1. hcp Ru(0001) roughened by 0.25 monolayer of its own atoms on random lattice sites, mean of 2 samples, 101 Å² surface cell: r²SCAN + Boltzmann transport (remark: this method missed its lab check) diffuseness 1 - p of electron scattering (share of drift momentum lost, 0 if specular) 0.705, added resistivity times thickness per surface of a thick film 5.05 μΩ cm nm
2. fcc Rh(331) slab with a clean, flat surface, primitive surface cell: PBEsol + Boltzmann transport (remark: the same calculation in r2SCAN missed its lab check) diffuseness 1 - p of electron scattering (share of drift momentum lost, 0 if specular) 0.855, added resistivity times thickness per surface of a thick film (averaged over current directions) 4.93 μΩ cm nm, added resistivity times thickness per surface of a thick film (current along [1-10]) 3.38 μΩ cm nm, added resistivity times thickness per surface of a thick film (current along [11-6]) 6.48 μΩ cm nm, diffuseness 1 - p of electron scattering (share of drift momentum lost, 0 if specular) (before relaxation) 0.821, added resistivity times thickness per surface of a thick film (if it were fully diffuse) 5.77 μΩ cm nm
3. bcc Mo(211) with one adsorbed H atom per cell, 146 Å² surface cell: PBEsol + Boltzmann transport (remark: the same calculation in r2SCAN missed its lab check) diffuseness 1 - p of electron scattering (share of drift momentum lost, 0 if specular) 0.491, added resistivity times thickness per surface of a thick film (averaged over current directions) 5.47 μΩ cm nm, added resistivity times thickness per surface of a thick film (current along [1-1-1]) 4.55 μΩ cm nm, added resistivity times thickness per surface of a thick film (current along [01-1]) 6.39 μΩ cm nm, diffuse-scattering cross-section per defect 9.4 Å², rise in resistivity times thickness over the clean surface's, scaled to one defect per nm² 1.04 μΩ cm nm
4. face-centered cubic Ir(100) with one adsorbed C atom in each surface cell, 118 Å² surface cell: PBEsol+SOC + Boltzmann transport (remark: the same calculation in r2SCAN missed its lab check) diffuseness 1 - p of electron scattering (share of drift momentum lost, 0 if specular) 0.438, added resistivity times thickness per surface of a thick film 3.37 μΩ cm nm, diffuse-scattering cross-section per defect 20.0 Å², rise in resistivity times thickness over the clean surface's, scaled to one defect per nm² 1.53 μΩ cm nm